Simulation summary

[r²SCAN+rVV10 with HSE06 band edges] orthorhombic Ba1 Ca1 Mg1 P1 Sb1 in Cmc21, no. 36, O incorporated on the P sublattice, at the chemical potential limit most favorable to the defect: formation energy E_f of the defect with charge +1 for a Fermi level at the top of the valence band = 1.48 eV, formation energy E_f of the defect with charge 0 for a Fermi level at the top of the valence band = 2.39 eV, formation energy E_f of the defect with charge -1 for a Fermi level at the top of the valence band = 3.89 eV
[r²SCAN with HSE06 band edges] monoclinic Ga2 O9 Y4 in P21/c, no. 14, Zr incorporated on the Y sublattice, site 4e, (x, y, z) = (0.27, 0.1, 0.8), μ limit with the lowest defect E_form (remark: further charges may be stable): formation energy E_f of the defect with charge +1 for a Fermi level at the top of the valence band = -3.03 eV